Within G0W0@ωB97X-D3(BJ)//ωB97X-D3(BJ), gaseous GeF(hmds) (name: (bis(trimethylsilyl)amido)fluorogermanium) is found to have a binding energy of occupied level 19 (counted from the highest, with levels of like energy grouped) of 15.3 eV, a binding energy of occupied level 20 (counted from the highest, with levels of like energy grouped) of 16.5 eV and a binding energy of occupied level 21 (counted from the highest, with levels of like energy grouped) of 17.3 eV.
Within RPBE, a missing oxygen atom near the interface of o-Hf0.5Zr0.5O2(100) on a-Al2O3 (5.9 Å into the orthorhombic Hf0.5Zr0.5O2 from interface 1, total charge 0, reaction: among the atoms of the O vacancy + H2, a step that breaks Zr-H and Hf-H and forms Hf-H) (remark: one path at one site in one model; the start was held apart, and is no minimum; not checked against measurements) is found to have a reaction energy (final less initial state) of -0.81 eV.
Within r²SCAN, Rh at the coincidence-site interface joining Mo(001) to TiN(001) (1 solute per 0.79 nm², 8:9 surface unit cell match, twist angle 45°, TiN strain -0.7% and -0.7%) (remark: not checked against measurements; an idealized interface, with no sites tried inside the TiN) is found to have a free-surface segregation energy from a substitutional site in bulk Mo (negative if bound) (solute on the TiN fracture surface) of 1.38 eV.
a non-defective O atom near the GeO2/Ge(001) interface (0.6 Å into the amorphous GeO2 from interface 1, total charge +1, reaction: H in a bond of the channel → H on the interface's O) was studied in r²SCAN (remark: one path at one site in one model; an end point may not be fully relaxed; more than one step, with one saddle converged; the reactants have a lower arrangement; not checked against measurements), where its forward barrier equals 0.74 eV.